Q: What does DFT-r2SCAN give for InTi3S6 (space group R-3)?
A: The In 5s PDOS at EF (states/eV/In atom) is 0.014, the In 5p PDOS at EF (states/eV/In atom) is 0.13, the Ti 3d PDOS at EF (states/eV/Ti atom) is 1.01 and the S 3p PDOS at EF (states/eV/S atom) is 0.086.